Computed values

LDA gives an isolated sheet of TaS2 a vacuum work function of 5.3 eV.
GGA-PBE gives an isolated sheet of NbS2 (double layer, interlayer rotation 180°, S–S eclipsed across the interface) a vacuum work function of 6.2 eV.